Q: What does r2SCAN give for Gd2SiI2 (P-3m1, No. 164)?
A: The shear modulus μ is 11 GPa and the modulus of elasticity is 27 GPa.

Task: estimate the r2SCAN+rVV10 result for Sc6Sb5Te (C2/m).
Answer: shear modulus μ 44 GPa and modulus of elasticity 110 GPa

Measurements on NiAl3 (Pnma) find a Young's modulus of 143 GPa.
Task: estimate the r2SCAN result for NiAl3 (Pnma).
Answer: shear modulus μ 73 GPa and modulus of elasticity 184 GPa

Q: What does r2SCAN give for Cu2SnSe2S (Cmc21)?
A: The shear modulus μ is 26 GPa and the modulus of elasticity is 69 GPa.